Calculated properties

Ag2AlH5 (P4/mmm) by SevenNet-l3i5 (machine-learned potential) → volume 10.6 A^3/atom
HfSnS4 (P-3m1, #164), on the lattice of HfTiS4 by HSE06+D3(BJ) → calculated band gap Eg 1.55 eV